DFT results

formula, space group, system, theory, remark, defect formation energy [eV]
ordered InP0.75Sb0.25, "P3m1, trigonal", "neutral In vacancy (site 3 of 4), 32-atom cell, from the pure elements", GGA-PBE, doubtful, 3.27
GeSi2, C2/m, "neutral Si vacancy (next to 2 Ge and 2 Si), under -3% of biaxial strain in the (001) plane ({311} on the underlying cubic axes), 36-atom cell, Ge-rich", GGA-PBEsol, -, 2.28
YSc2InN4, I-4m2, "neutral Sc-on-In antisite, 32-atom cell, from the pure elements", GGA-PBE, -, -4.48
magnesium lead zirconium sulfide MgPbZr2S6, "Pm, monoclinic", "neutral Zr vacancy, 30-atom cell, from the pure elements", DFT-LDA, doubtful: it includes the strain energy of another functional's geometry, 4.67
GaIn5N6, P3m1, "neutral N vacancy (site 5 of 6), 36-atom cell, from the pure elements", revPBE+D3(BJ), doubtful: it includes the strain energy of another functional's geometry, 1.75
ordered KTa0.5Nb0.5O3, "Pm, monoclinic", "neutral O vacancy (site 4 of 5), 30-atom cell, from the pure elements", SevenNet-0+D3(BJ) (machine-learned potential), -, 5.02
CuAu-ordered In0.5Ga0.5P, "P-4m2, tetragonal", "neutral antisite P on the In sublattice, 32-atom cell, from the pure elements", SevenNet-0 (machine-learned potential), -, 0.86
Pb3S2Se, "I4/mmm, tetragonal", "neutral S vacancy, 30-atom cell, from the pure elements", GGA-PBEsol, -, 2.20
Cu7Zn, P2/m, "neutral Cu vacancy (site 3 of 5), 32-atom cell, Zn-rich", r2SCAN+rVV10, doubtful: it includes the strain energy of another functional's geometry, 1.30
BaS3, P-421m, "neutral Ba vacancy, 32-atom cell, S-rich", PET-MAD-S 1.6+D3(BJ) (machine-learned potential), -, 0.70
chromium oxide CrO3, "Ama2, orthorhombic", "neutral O vacancy (site 1 of 3), 32-atom cell, O-rich", rVV10, -, 1.62
phoenicochroite (CrPb2O5), -, "neutral antisite Cr on the Pb sublattice (5-fold site), 32-atom cell, from the pure elements", r²SCAN, -, -0.86
InSbTe3, -, "neutral Te vacancy (next to 2 In and 1 Sb) in a sheet, 20-atom cell, from the pure elements", PET-MAD-S 1.6 (machine-learned potential), -, 1.19
gallium aluminum arsenide Ga2AlAs3, "Cm, monoclinic", "neutral As vacancy (next to 1 Al and 3 Ga), 30-atom cell, from the pure elements", r²SCAN, -, 3.99
BaCuB2O5, C2, "neutral H interstitial, 27-atom cell, from the pure elements", PBE+D3, doubtful: it includes the strain energy of another functional's geometry, -0.36
tungsten telluride WTe2, -, "neutral antisite W on the Te sublattice in a sheet, 36-atom cell, W-rich", r²SCAN, doubtful: it includes the strain energy of another functional's geometry, 4.43
In2GeSiO7, "Cm, monoclinic", "neutral O vacancy (site 2 of 5), 33-atom cell, from the pure elements", MACE-MPA-0 (machine-learned potential), -, 3.59
ZrNbCN, P4/mmm, "neutral C vacancy, 32-atom cell, from the pure elements", r²SCAN, -, 0.48
Mo2S3Se, Pmn21, "neutral S vacancy (site 1 of 3), 24-atom cell, from the pure elements", MACE-MPA-0+D3(BJ) (machine-learned potential), -, 3.17
Ce2S2Te, "P-3m1, trigonal", "neutral antisite S on the Te sublattice, 30-atom cell, from the pure elements", MACE-MPA-0+D3(BJ) (machine-learned potential), -, -0.55
Pt2Se3Te, -, "neutral Te-on-Pt antisite (next to 6 Se) in a sheet, 24-atom cell, from the pure elements", GGA-PBEsol, -, 1.45
ordered Sb2Se1.5Te1.5, "P1, triclinic", "neutral antisite Te on the Se sublattice (site 2 of 3), 30-atom cell, from the pure elements", PBE+D3(BJ), -, 0.18
TiNbGe4, Amm2, "neutral C interstitial, 30-atom cell, from the pure elements", GGA-PBEsol, doubtful: it includes the strain energy of another functional's geometry, 2.51
potassium sodium titanium oxide KNaTiO3, "C2/c, monoclinic", "neutral Na vacancy, 36-atom cell, from the pure elements", DFT-LDA, doubtful: it includes the strain energy of another functional's geometry, 4.46